Computed values

formula & system & functional & remark & result \\
\hline
amorphous Ga-Zn-O with Ga:Zn = 2:1 & O atom (neighbours Ga at 1.81 Å (which has 4 O), Zn at 1.93 Å (4 O), Ga at 1.93 Å (5 O); 3.43 Å from the defect) at an O vacancy (charge +2; the missing O was bonded to 2 Ga and 1 Zn; nearest metals Ga at 1.9 Å, Ga at 2.0 Å, Zn at 2.0 Å, Zn at 3.2 Å and Ga at 3.3 Å) & r²SCAN with a full core hole & such values missed their lab check; a learned potential made the glass; includes a lasting rearrangement of the glass & O K-edge absorption onset shift relative to the same atom without the defect -0.23 eV; O K-edge absorption centroid shift relative to the same atom without the defect 0.11 eV \\
amorphous-phase Ga₂O₃ & O atom (of a hydroxyl; neighbours Ga at 1.88 Å (which has 4 O), Ga at 1.96 Å (5 O); H at 0.982 Å; 0.98 Å from the defect) at interstitial H (charge +1; as a hydroxyl; nearest metals Ga at 2.5 Å, Ga at 2.5 Å, Ga at 2.7 Å, Ga at 2.9 Å and Ga at 3.1 Å) & LAK with a full core hole on r²SCAN geometries & such values missed their lab check; a learned potential made the glass & O K-edge absorption onset shift relative to the same atom without the defect 1.78 eV; O K-edge absorption centroid shift relative to the same atom without the defect 0.99 eV \\
low-density amorphous InGaZnO₄ (5.24 g/cm³) & O atom (neighbours Ga at 1.83 Å (which has 4 O), In at 1.99 Å (4 O), Zn at 2.04 Å (4 O); 2.85 Å from the defect) at an O vacancy (charge 0; the missing O was bonded to 2 In and 1 Zn; nearest metals In at 1.8 Å, Zn at 2.1 Å, In at 2.5 Å, Ga at 3.1 Å and Ga at 3.6 Å) & LAK with a full core hole on r²SCAN geometries & such values missed their lab check; a learned potential made the glass & O K-edge absorption onset shift relative to the same atom without the defect -1.02 eV; O K-edge absorption centroid shift relative to the same atom without the defect -0.05 eV \\
amorphous In-Ga-Zn oxide (In:Ga:Zn = 1:1:2) & O atom (neighbours Ga at 1.85 Å (which has 4 O), Zn at 1.90 Å (4 O), Ga at 1.93 Å (3 O); 3.07 Å from the defect) at an O vacancy (charge 0; the missing O was bonded to 1 Ga and 2 Zn; nearest metals Zn at 1.6 Å, Ga at 1.6 Å, Zn at 2.1 Å, Zn at 3.3 Å and Ga at 3.3 Å) & LAK with a full core hole on r²SCAN geometries & such values missed their lab check; a learned potential made the glass; includes a lasting rearrangement of the glass & O K-edge absorption onset shift relative to the same atom without the defect -0.43 eV; O K-edge absorption centroid shift relative to the same atom without the defect 0.05 eV \\
amorphous In-Ga-Zn oxide (In:Ga:Zn = 2:1:1) & O atom (neighbours Ga at 1.83 Å (which has 4 O), Zn at 1.94 Å (4 O), In at 2.11 Å (5 O); 3.02 Å from the defect) at an O vacancy (charge +2; the missing O was bonded to 1 In, 2 Ga and 1 Zn; nearest metals Ga at 2.1 Å, Ga at 2.3 Å, In at 2.7 Å, Ga at 3.0 Å and Zn at 3.0 Å) & r²SCAN with a full core hole & such values missed their lab check; a learned potential made the glass; includes a lasting rearrangement of the glass & O K-edge absorption onset shift relative to the same atom without the defect -0.08 eV; O K-edge absorption centroid shift relative to the same atom without the defect 0.01 eV \\
amorphous In-Ga-O with In:Ga = 1:2 & O atom (neighbours Ga at 1.82 Å (which has 4 O), In at 2.21 Å (7 O), In at 2.22 Å (5 O); 2.97 Å from the defect) at an O vacancy (charge 0; the missing O was bonded to 1 In and 2 Ga; nearest metals In at 1.7 Å, Ga at 1.8 Å, Ga at 2.8 Å, Ga at 3.1 Å and In at 3.3 Å) & r²SCAN with half a core hole & such values missed their lab check; a learned potential made the glass; includes a lasting rearrangement of the glass & O K-edge absorption onset shift relative to the same atom without the defect -0.55 eV; O K-edge absorption centroid shift relative to the same atom without the defect -0.11 eV \\
a-In–Ga–Zn–O with cation ratio In:Ga:Zn = 10:1:1 & O atom (neighbours Zn at 1.88 Å (which has 3 O), In at 2.18 Å (5 O), In at 2.29 Å (6 O), In at 2.36 Å (6 O); 2.85 Å from the defect) at an O vacancy (charge +2; the missing O was bonded to 2 In and 1 Zn; nearest metals In at 2.4 Å, Zn at 2.5 Å, In at 2.6 Å, In at 3.3 Å and In at 3.6 Å) & r²SCAN with half a core hole & such values missed their lab check; a learned potential made the glass; the structure isn't a minimum in HSE06; includes a lasting rearrangement of the glass & O K-edge absorption onset shift relative to the same atom without the defect -0.68 eV; O K-edge absorption centroid shift relative to the same atom without the defect -0.21 eV \\
a-In–Ga–Zn–O with cation ratio In:Ga:Zn = 1:3:2 & O atom (of a hydroxyl; neighbours Ga at 1.92 Å (which has 5 O), In at 2.18 Å (5 O); H at 0.980 Å; 0.98 Å from the defect) at interstitial H (charge +1; as a hydroxyl; nearest metals Ga at 2.5 Å, In at 2.6 Å, Zn at 2.7 Å, Ga at 2.9 Å and Ga at 3.3 Å) & r²SCAN with half a core hole & such values missed their lab check; a learned potential made the glass & O K-edge absorption onset shift relative to the same atom without the defect 2.12 eV; O K-edge absorption centroid shift relative to the same atom without the defect 1.09 eV \\
amorphous In-Zn oxide (In:Zn = 1:1) & O atom (of a hydroxyl; neighbours In at 2.19 Å (which has 5 O), In at 2.27 Å (6 O), In at 2.29 Å (6 O); H at 0.987 Å; 0.99 Å from the defect) at interstitial H (charge +1; as a hydroxyl; nearest metals In at 2.6 Å, In at 2.7 Å, In at 2.8 Å, Zn at 3.0 Å and In at 3.1 Å) & LAK with a full core hole on r²SCAN geometries & such values missed their lab check; a learned potential made the glass & O K-edge absorption onset shift relative to the same atom without the defect 2.17 eV; O K-edge absorption centroid shift relative to the same atom without the defect 1.37 eV \\
amorphous Ga-Zn-O with Ga:Zn = 5:1 & O atom (neighbours Ga at 1.80 Å (which has 4 O), Ga at 1.82 Å (5 O), Zn at 2.09 Å (5 O); 3.04 Å from the defect) at an O vacancy (charge +2; the missing O was bonded to 3 Ga; nearest metals Ga at 2.6 Å, Ga at 2.7 Å, Ga at 2.8 Å, Ga at 3.0 Å and Ga at 3.4 Å) & r²SCAN with a full core hole & such values missed their lab check; a learned potential made the glass & O K-edge absorption onset shift relative to the same atom without the defect -0.30 eV; O K-edge absorption centroid shift relative to the same atom without the defect 0.40 eV \\
amorphous Ga-Zn-O with Ga:Zn = 1:1 & O atom (of a hydroxyl; neighbours Ga at 1.88 Å (which has 5 O), Zn at 2.12 Å (4 O); H at 0.970 Å; 0.97 Å from the defect) at interstitial H (charge +1; as a hydroxyl; nearest metals Ga at 2.4 Å, Zn at 2.7 Å, Ga at 2.8 Å, Zn at 2.8 Å and Ga at 3.4 Å) & LAK with a full core hole on r²SCAN geometries & such values missed their lab check; a learned potential made the glass & O K-edge absorption onset shift relative to the same atom without the defect 1.81 eV; O K-edge absorption centroid shift relative to the same atom without the defect 0.60 eV \\
amorphous In-Ga-O with In:Ga = 3:1 & O atom (neighbours Ga at 1.87 Å (which has 5 O), Ga at 1.92 Å (4 O), In at 2.33 Å (6 O), In at 2.45 Å (6 O); 1.84 Å from the defect) at an O vacancy (charge +2; the missing O was bonded to 3 In and 1 Ga; nearest metals In at 2.1 Å, Ga at 2.4 Å, In at 2.5 Å, In at 2.7 Å and Ga at 3.3 Å) & r²SCAN with half a core hole & such values missed their lab check; a learned potential made the glass & O K-edge absorption onset shift relative to the same atom without the defect -0.19 eV; O K-edge absorption centroid shift relative to the same atom without the defect -0.27 eV \\
a-In–Ga–Zn–O with cation ratio In:Ga:Zn = 1:3:6 & O atom (neighbours Zn at 1.90 Å (which has 4 O), Zn at 1.92 Å (4 O), Zn at 1.96 Å (4 O), Zn at 2.34 Å (4 O); 2.35 Å from the defect) at an O vacancy (charge 0; the missing O was bonded to 1 Ga and 3 Zn; nearest metals Zn at 1.5 Å, Ga at 1.6 Å, Zn at 2.0 Å, Zn at 2.7 Å and Zn at 3.5 Å) & LAK with a full core hole on r²SCAN geometries & such values missed their lab check; a learned potential made the glass & O K-edge absorption onset shift relative to the same atom without the defect -0.20 eV; O K-edge absorption centroid shift relative to the same atom without the defect -0.19 eV \\
a-In–Ga–Zn–O with cation ratio In:Ga:Zn = 3:2:1 & hydroxyl's O at interstitial H (charge +1) & r²SCAN with a full core hole & such values missed their lab check; a learned potential made the glass; some sites include a lasting rearrangement of the glass & avg. O K-edge XAS ΔE_onset (8 sites bonded to 2 In + 1 Ga, ref. same atom without defect) 2.05 eV; avg. O K-edge XAS ΔE_onset (4 sites bonded to 2 In + 1 Zn, ref. same atom without defect) 1.73 eV; avg. O K-edge XAS ΔE_onset (5 sites bonded to 1 In + 1 Ga, ref. same atom without defect) 1.79 eV; ⟨ΔE_centroid⟩ (O K-edge XAS, same atom with defect minus without, mean over 32 sites) 0.93 eV; ΔE_centroid (O K-edge XAS, same atom with defect minus without, min over 32 sites) 0.46 eV; O K-edge absorption centroid shift relative to the same atom without the defect, maximum over 32 sites 1.55 eV \\
amorphous In-Zn-O with In:Zn = 1:5 & O atom (of a hydroxyl; neighbours Zn at 2.06 Å (which has 4 O), Zn at 2.07 Å (4 O), Zn at 2.09 Å (4 O); H at 0.970 Å; 0.97 Å from the defect) at interstitial H (charge +1; as a hydroxyl; nearest metals Zn at 2.4 Å, Zn at 2.5 Å, Zn at 2.5 Å, Zn at 2.6 Å and Zn at 2.7 Å) & r²SCAN with a full core hole & such values missed their lab check; a learned potential made the glass; includes a lasting rearrangement of the glass & O K-edge absorption onset shift relative to the same atom without the defect 1.10 eV; O K-edge absorption centroid shift relative to the same atom without the defect 0.77 eV \\
a-In–Ga–Zn–O with cation ratio In:Ga:Zn = 5:1:3 & O atom (of a hydroxyl; neighbours Zn at 2.20 Å (which has 5 O), In at 2.25 Å (6 O), In at 2.32 Å (5 O), In at 2.46 Å (6 O); H at 0.975 Å; 0.98 Å from the defect) at interstitial H (charge +1; as a hydroxyl; nearest metals Zn at 2.6 Å, In at 2.6 Å, In at 2.7 Å, In at 2.7 Å and In at 2.8 Å) & r²SCAN with a full core hole & such values missed their lab check; a learned potential made the glass & O K-edge absorption onset shift relative to the same atom without the defect 2.13 eV; O K-edge absorption centroid shift relative to the same atom without the defect 0.99 eV \\
amorphous In-Ga-O with In:Ga = 1:1 & O atom (neighbours Ga at 1.92 Å (which has 6 O), In at 2.03 Å (4 O), In at 2.20 Å (6 O); 3.03 Å from the defect) at an O vacancy (charge 0; the missing O was bonded to 1 In and 2 Ga; nearest metals In at 1.3 Å, Ga at 1.6 Å, In at 3.5 Å, Ga at 3.5 Å and Ga at 3.5 Å) & LAK with a full core hole on r²SCAN geometries & such values missed their lab check; a learned potential made the glass; includes a lasting rearrangement of the glass & O K-edge absorption onset shift relative to the same atom without the defect -1.28 eV; O K-edge absorption centroid shift relative to the same atom without the defect 0.08 eV \\
amorphous In-Zn-O with In:Zn = 2:1 & O atom (neighbours Zn at 1.97 Å (which has 4 O), In at 2.11 Å (4 O), In at 2.17 Å (6 O); 2.33 Å from the defect) at an O vacancy (charge +2; the missing O was bonded to 3 In and 1 Zn; nearest metals In at 2.1 Å, In at 2.2 Å, Zn at 2.3 Å, In at 2.7 Å and Zn at 3.2 Å) & LAK with a full core hole on r²SCAN geometries & such values missed their lab check; a learned potential made the glass; includes a lasting rearrangement of the glass & O K-edge absorption onset shift relative to the same atom without the defect -0.28 eV; O K-edge absorption centroid shift relative to the same atom without the defect -0.75 eV \\
amorphous In-Zn-O with In:Zn = 1:2 & O atom (of a hydroxyl; neighbours In at 2.10 Å (which has 6 O), Zn at 2.11 Å (4 O), Zn at 2.43 Å (5 O); H at 0.968 Å; 0.97 Å from the defect) at interstitial H (charge +1; as a hydroxyl; nearest metals Zn at 2.5 Å, In at 2.6 Å, Zn at 2.6 Å, Zn at 2.6 Å and In at 3.0 Å) & LAK with a full core hole on r²SCAN geometries & such values missed their lab check; a learned potential made the glass; includes a lasting rearrangement of the glass & O K-edge absorption onset shift relative to the same atom without the defect 1.88 eV; O K-edge absorption centroid shift relative to the same atom without the defect 0.63 eV \\